tetragonal CaNPb2Sb (space group P4/mmm); HSE06; calculated electronic band gap 0.00 eV
C16H11BrO (space group P21/c); HSE06+D3 (remark: doubtful: two programs disagree under rVV10); lattice parameter b 8.174 Å
Pb2HfZrO6 (space group Fm-3m); PBEsol; cell volume per atom 14.1 Å³/atom
orthorhombic Co3Y4Zn (space group Pmm2), -1% isotropic strain within the (010) plane; PBEsol; electronic DOS in a window of about ±0.2 eV centered on the Fermi energy 1.065 states/eV per atom; electron spin polarization in an energy window around EF -22.38 %; maximum local spin moment 0.744 μ_B; strain energy per atom 0.912 meV/atom; mean biaxial stress (tension positive) -0.598 GPa